Calculated properties

crystal, space group, system, functional, energy relative to the P-3m1 order with 50% unlike pairs [meV/atom]
InSnCu2, P-6m2, -, PET-OMat-S (machine-learned potential), -7.982
InScN2, P-3m1, "25% unlike-species pairs, P-3m1 ordering", r²SCAN, -8.078